With r²SCAN, we obtain for La2ZnPdO6 (space group #14) (at T = 300 K) a phononic part of the thermal conductivity of 3.9 W/(m K), a κL (isotopically pure) of 3.9 W/(m K), a polycrystalline lattice thermal conductivity (100 nm grain size) of 2.8 W/(m K), a lattice thermal diffusivity of 1.4 mm²/s, a constant-volume volumetric heat capacity ρc_v of 2.72 MJ/(m³ K) and an anharmonic phonon linewidth as a percentage of phonon frequency (weighted by heat capacity) of 2.8.
With r2SCAN + SOC, we obtain for valence-band holes in YSnF7 (space group #14) (remark: The holes are so heavy that they may hop rather than move in bands, which the calculation assumes) a Seebeck coefficient S at room temperature and doping concentration 1e+18 cm⁻³ of 779 uV/K, a Seebeck coefficient S at room temperature and doping concentration 1e+19 cm⁻³ of 581 uV/K, a Seebeck coefficient S at room temperature and doping concentration 1e+20 cm⁻³ of 382 uV/K and a Seebeck coefficient S at room temperature and doping concentration 1e+21 cm⁻³ of 182 uV/K.